We ran r²SCAN+rVV10 with HSE06 band edges on P4/nmm SmSF(001) on Fd-3m Si(100), fit 2 (remark: 4f levels left out) and found that its valence band offset Ev(SmSF) − Ev(Si) is -1.93 eV and its conduction band offset Ec(SmSF) − Ec(Si) is -1.01 eV.
We ran r²SCAN+rVV10 with HSE06 band edges on an AlAs(110)/BaSnO₃(100) heterostructure, lattice match 2 and found that its valence band offset Ev(AlAs) − Ev(BaSnO₃) is 2.58 eV and its conduction band offset Ec(AlAs) − Ec(BaSnO₃) is 1.98 eV.
When a KAgO(101)/WSe₂(0001) heterostructure is calculated with r²SCAN+rVV10 with HSE06 band edges, the valence band offset Ev(KAgO) − Ev(WSe₂) is 0.333 eV and the conduction band offset Ec(KAgO) − Ec(WSe₂) is 1.88 eV.
When Aea2 Si2CN4(100) on Fm-3m BaS(100) is calculated with r²SCAN+rVV10 with HSE06 band edges, the valence band offset Ev(Si₂CN₄) − Ev(BaS) is -1.18 eV and the conduction band offset Ec(Si₂CN₄) − Ec(BaS) is 1.53 eV.
We ran r²SCAN+rVV10 with HSE06 band edges on a BaTiF₆(011̄2)/MgNb₂O₆(010) heterostructure and found that its valence band offset Ev(BaTiF₆) − Ev(MgNb₂O₆) is -2.13 eV and its conduction band offset Ec(BaTiF₆) − Ec(MgNb₂O₆) is -0.670 eV.
When an AlAs(110)/Bi₂In₄S₉(001) heterostructure is calculated with r²SCAN+rVV10 with HSE06 band edges, the valence band offset Ev(AlAs) − Ev(Bi₂In₄S₉) is 0.838 eV and the conduction band offset Ec(AlAs) − Ec(Bi₂In₄S₉) is 0.514 eV.
When Ibam SiS2(100) on Pn-3m SiC2N4(111) is calculated with r²SCAN+rVV10 with HSE06 band edges, the valence band offset Ev(SiS₂) − Ev(SiC₂N₄) is 0.600 eV and the conduction band offset Ec(SiS₂) − Ec(SiC₂N₄) is -1.09 eV.
We ran r²SCAN+rVV10 with HSE06 band edges on a PrSF(001)/BaSnO₃(100) heterostructure (remark: 4f levels left out) and found that its valence band offset Ev(PrSF) − Ev(BaSnO₃) is 0.692 eV and its conduction band offset Ec(PrSF) − Ec(BaSnO₃) is 0.184 eV.
When F-43m InSb(110) on P4mm PbTiO3(100) is calculated with r²SCAN+rVV10 with HSE06 band edges, the valence band offset Ev(InSb) − Ev(PbTiO₃) is 1.56 eV and the conduction band offset Ec(InSb) − Ec(PbTiO₃) is -1.21 eV.
When a NaCl(100)/K₂Pt(110) heterostructure, lattice match 3 is calculated with r²SCAN+rVV10 with HSE06 band edges, the valence band offset Ev(NaCl) − Ev(K₂Pt) is -3.58 eV and the conduction band offset Ec(NaCl) − Ec(K₂Pt) is 1.28 eV.
When an AgGaTe₂(101)/AlInP₂(100) [zincblende (110)] heterostructure is calculated with r²SCAN+rVV10 with HSE06 band edges, the valence band offset Ev(AgGaTe₂) − Ev(AlInP₂) is 0.779 eV and the conduction band offset Ec(AgGaTe₂) − Ec(AlInP₂) is -0.349 eV.
We ran r²SCAN+rVV10 with HSE06 band edges on I4mm BaSrTi2O6(110) [perovskite (100)] on Fd-3m Si(110), fit 3 and found that its valence band offset Ev(BaSrTi₂O₆) − Ev(Si) is -2.85 eV and its conduction band offset Ec(BaSrTi₂O₆) − Ec(Si) is -0.656 eV.
We ran r²SCAN+rVV10 with HSE06 band edges on P-4m2 AlInAs2(112) [zincblende (110)] on Pmc21 AlInN2(100) [wurtzite (11-20)] and found that its valence band offset Ev(AlInAs₂) − Ev(AlInN₂) is 1.09 eV and its conduction band offset Ec(AlInAs₂) − Ec(AlInN₂) is -0.0234 eV.
We ran r²SCAN+rVV10 with HSE06 band edges on a t-ZrO₂(100)/SnO(001) heterostructure and found that its valence band offset Ev(ZrO₂) − Ev(SnO) is -2.92 eV and its conduction band offset Ec(ZrO₂) − Ec(SnO) is 2.53 eV.
We ran r²SCAN+rVV10 with HSE06 band edges on a LiCoO₂(0001)/trigonal SiO₂(011̄1) heterostructure, lattice match 2 and found that its valence band offset Ev(LiCoO₂) − Ev(SiO₂) is 2.09 eV and its conduction band offset Ec(LiCoO₂) − Ec(SiO₂) is -1.53 eV.
We ran r²SCAN+rVV10 with HSE06 band edges on a La₄O₄Se₃(100)/TlErS₂(0001) heterostructure (remark: 4f levels left out) and found that its valence band offset Ev(La₄O₄Se₃) − Ev(TlErS₂) is -0.405 eV and its conduction band offset Ec(La₄O₄Se₃) − Ec(TlErS₂) is 0.0115 eV.